Simulation summary

Within DFT (PBEsol), Cd₂Sn₃O₈ (C2/m) is found to have a volume of 13.7 Å³ per atom.